Calculated properties

Crystal, Symmetry, System, Method, Remark, Surface energy [J/m²]
monoclinic KO3Cl, #11, "(010) surface plane, 8.4 Å thick film", revTPSS, doubtful: it includes the strain energy of another functional's geometry, 0.16
titanium aluminide (TiAl), #187, "(11-20) surface plane, 4.3 Å thick film", r2SCAN meta-GGA, doubtful: it includes the strain energy of another functional's geometry, 1.64
NiCu5, C2/m, "(010) surface, 7.2 Å film", DFT (PBE), -, 1.63
Li4BaN2, #141, "(110) surface plane, 6.8 Å thick film", PET-OMAD-S (machine-learned potential), -, 1.04
WMn, Cmm2, "(010) surface, 8.5 Å film", r2SCAN meta-GGA, doubtful: it includes the strain energy of another functional's geometry, 2.78
RuGe2, #225, "(111) surface plane, 10.2 Å thick film", DFT (PBEsol), -, 0.84
Fe4Ni, #87, "(110) surface plane, 13.3 Å thick film", DFT (PBEsol), -, 3.00
ordered Sn0.5Ge0.5O2, #14, "(010) surface plane, 9.3 Å thick film", DFT (PBEsol), -, 1.16
rock-salt PbTe, Fm-3m, "(001) surface, 12.9 Å film", SCAN, doubtful: it includes the strain energy of another functional's geometry, 0.20
HfTiGe2Si2, #22, "(110) surface plane, 6.5 Å thick film", DFT (PBEsol), -, 1.84
TiMo, #65, "(010) surface plane, 13.9 Å thick film", WC, doubtful: it includes the strain energy of another functional's geometry, 2.40
Ba2S3, #109, "(110) surface plane, 8.6 Å thick film", DFT (PBE), -, 0.38
MoSi2-type Au2Al, #139, "(110) surface plane, 4.7 Å thick film", DFT (PBE), doubtful: it includes the strain energy of another functional's geometry, 0.75
Li3InGa, R3m, "(11-20) surface, 9.2 Å film", DFT (PBEsol), doubtful: it includes the strain energy of another functional's geometry, 0.76
RuNiSi4, P4/mmm, "(101) surface, 9.6 Å film", DFT (PBE), -, 1.17
Co3Al8, #12, "(100) surface plane, 8.0 Å thick film", r2SCAN meta-GGA, doubtful: it includes the strain energy of another functional's geometry, 1.17
GaVC2, #186, "(11-20) surface plane, 4.9 Å thick film", PET-MAD-S 1.6 (machine-learned potential), -, 1.89
ZrCd2, I4/mmm, "(110) surface, 6.6 Å film", PET-OMat-S (machine-learned potential), -, 1.07
Li9Bi2Sb, #71, "(001) surface plane, 21.0 Å thick film", DFT (PBEsol), -, 0.60
InGaNAs, R3m, "(11-20) surface, 3.7 Å film", DFT (PBE), doubtful: it includes the strain energy of another functional's geometry, 0.45
Cd3SeTe2, #44, "(010) surface plane, 20.2 Å thick film", r2SCAN meta-GGA, -, 0.26
InAuCuSb, #156, "(11-20) surface plane, 6.5 Å thick film", PET-OMat-S (machine-learned potential), -, 0.63
chalcopyrite copper indium sulfide, #122, "(110) surface plane, 5.9 Å thick film", DFT (PBE), -, 0.40
CoNiSi2, P21, "(001) surface, 13.4 Å film", r2SCAN meta-GGA, -, 1.36